SiH(NMe2)3 adsorbed on TiN(111), with a full layer of O in the places of the next N, coverage 1.08 per nm², intact
functional: r2SCAN+rVV10
remark: an idealized termination; at best metastable, as a reacted form is lower in r2SCAN+rVV10; a bond of the surface opens
shortest bond from adsorbate N to surface Ti: 2.26 Å
largest change in Si-N bond length on adsorption: 0.054 Å
largest change in C-N bond length on adsorption: 0.040 Å
largest change in C-H bond length on adsorption: -0.013 Å

SiH(NMe2)3 adsorbed on bare anatase TiO2(101), coverage 0.86 per nm², intact
functional: r2SCAN+rVV10
remark: at best metastable, as a reacted form is lower in r2SCAN+rVV10
shortest bond from adsorbate N to surface Ti: 2.39 Å
largest change in Si-N bond length on adsorption: 0.095 Å
largest change in C-N bond length on adsorption: 0.045 Å
largest change in C-H bond length on adsorption: -0.012 Å